Simulation summary

[Ag(NH<sub>2</sub>OH)(OH)](aq), linear, singlet, ligand bound by 1 amine N, protonated at O on N; ligand, in any protonation state: hydroxylamine by B3LYP-D4/C-PCM with no outer waters → Ag-N(amino) bond length 2.152 Å, Ag–O(hydroxo) bond length 2.068 Å